Simulation summary

According to r²SCAN, Ba4RhIn intermetallic (C2/c) has a nearest neighbours (Ba–Rh) of 3.08 Å and a nearest neighbours (Ba–In) of 3.66 Å.

According to r2SCAN+rVV10, C22H20Mn2N4O12P2 (P-1) has an energy above hull of 183 meV/atom, a cohesive energy of 5.19 eV/atom and a density of 1.84 g/cm³.